formula  symmetry  case  theory  remark  result
ErTlTe2  R-3m  calcium on the erbium site (CaEr)  a hydrogen-like model (on r2SCAN+rVV10's band mass)  a hydrogen-like estimate; 4f levels left out  defect's deepest level, from the nearer band edge 0.01 eV; defect's acceptor level, above the valence-band top 0.01 eV
Zn2CdMg2S5  I-4m2  vacant sulfur site (VS)  r2SCAN, against HSE06's band edges  -  defect's deepest level, from the nearer band edge 1.23 eV
In4As3P  P-43m  interstitial Fe  r2SCAN+rVV10, against HSE06's band edges  -  defect's deepest level, from the nearer band edge 0.24 eV
In4Sc2O9  P-3c1  gallium interstitial defect (Ga_i)  r2SCAN, against HSE06's band edges  -  defect's deepest level, from the nearer band edge 0.38 eV
beta-NbBiO4  -  bismuth self-interstitial (Bi_i)  r2SCAN, against HSE06's band edges  -  defect's deepest level, from the nearer band edge 1.16 eV
monoclinic HfO2  P21/c  magnesium on the hafnium site (MgHf)  r2SCAN, against HSE06's band edges  -  defect's deepest level, from the nearer band edge 1.31 eV; peak of the defect's emission 3.10 eV; defect's classical barrier to capture 1.89 eV
Sr2Hf3O8  C2/m  interstitial Mg  r2SCAN, against HSE06's band edges  -  defect's deepest level, from the nearer band edge 0.81 eV
Bi2BaO6  P-31m  bismuth self-interstitial (Bi_i)  r2SCAN, against HSE06's band edges  -  defect's deepest level, from the nearer band edge 0.78 eV
GaAs  -  cadmium on the gallium site (CdGa)  a hydrogen-like model (on r2SCAN's band mass)  a hydrogen-like estimate  defect's deepest level, from the nearer band edge 0.03 eV; Cd's acceptor level above the valence-band top 0.03 eV
Bi4SiSe7  P-3m1  interstitial As  r2SCAN+rVV10, against HSE06's band edges  -  defect's deepest level, from the nearer band edge 0.22 eV
Ag3InGa2Se6  I-4  Sn on In's site  r2SCAN+rVV10, against HSE06's band edges  -  defect's deepest level, from the nearer band edge 0.09 eV; dopant donor level below the conduction-band bottom 0.09 eV
SnCdAg2Se2S2  C2  hydrogen interstitial defect (H_i)  a hydrogen-like model (on r2SCAN+rVV10's band mass)  a hydrogen-like estimate  defect's deepest level, from the nearer band edge 0.01 eV; defect's donor level, below the conduction-band bottom 0.01 eV
In2MgN2  R-3m  iron interstitial defect (Fe_i)  r2SCAN, against HSE06's band edges  -  defect's deepest level, from the nearer band edge 0.21 eV
AgNa4Cl5  Immm  hydrogen interstitial defect (H_i)  r2SCAN+rVV10, against HSE06's band edges  -  defect's deepest level, from the nearer band edge 2.09 eV; defect's donor level, below the conduction-band bottom 2.09 eV; defect's acceptor level, above the valence-band top 2.19 eV; formation energy of interstitial H⁺ at the valence-band top 0.43 eV
Bi10Ca2O17  P1  aluminum interstitial defect (Al_i)  r2SCAN+rVV10, against HSE06's band edges  -  defect's deepest level, from the nearer band edge 1.03 eV
MgGeSb2  I-42d  Al on Ge's site  a hydrogen-like model (on r2SCAN+rVV10's band mass)  a hydrogen-like estimate  defect's deepest level, from the nearer band edge 0.02 eV; Al's acceptor level above the valence-band top 0.02 eV